Computed values

The reaction Ca* + 2 F* + CO(g) → Ca vacancy + CaF2(CO)(g) at a top Ca atom (originally bonded to 7 F) on (111) surface of CaF2 (1.52 nm² surface cell) was studied in RPBE//r2SCAN+rVV10 (remark: not checked against measurements), where its net reaction energy per atom removed equals 4.50 eV.